{"formula": "C11b Cr2Al", "xc": "PBEsol", "a-axis length [Å]": 2.926, "length of lattice vector c [Å]": 8.581, "ρ_calc [g/cm³]": 5.920, "avg. NN distance rNN [Å]": 2.438, "shortest interatomic distance [Å]": 2.353, "measured": "a = 3.01 Å (MoSi2 type), density 5.633 g/cm³ (X-ray)"}